Computed values

With r2SCAN, we obtain for Nb on the Ti site (Nb_Ti) (site 2 of 2) in monoclinic HfZrTi2O8 (#3) (1/4 substitution) a substitution energy E_sub of 1.96 eV.

Calculations on Se on the Sb site (Se_Sb) in trigonal GaAlAsSb (#156) (-2% biaxial strain in the (0001) plane (indexed on the ordered cell), 1 in 9) with LDA (remark: doubtful) yield a substitution energy E_sub of -0.51 eV.